Calculated properties

[HSE06@PBE] GaN (gallium nitride), film, in (110) orientation,, thickness of about 8 Å, with substitution of the outermost Ga by Al: electron affinity (EA) = 3.59 eV
[PBE+D3(BJ)] ZrSnS4 (zirconium tin sulfide) (P2/m, no. 10), 2D slab, layer number N = 1: electron affinity (EA) = 6.25 eV
[r2SCAN] CdSn5O6 (cadmium tin oxide) (Pmm2, no. 25), 2D slab, layer number N = 1 (remark: doubtful): electron affinity (EA) = 3.21 eV
[PBEsol] FHfN (F-43m, no. 216), (110) facet, film thickness 9.1 Å: electron affinity (EA) = 1.91 eV